First-principles data

With r²SCAN+rVV10, we obtain for zinc hexafluoroarsenate (P-1, #2) an electron effective mass m* of 0.77 m₀.

With r²SCAN, we obtain for BaLaPd2 (P2_1/m, #11) a mean imaginary dielectric constant ε₂ due to interband transitions at wavelengths of 800 to 2500 nm of 18.

Calculations on KTl(HF2)2 (I422) with r²SCAN yield a volume per atom of 14.4 Å3/atom.

Calculations on ScMn2C2 (Fddd, #70) with r²SCAN yield a theoretical VBM–CBM gap of 0.00 eV.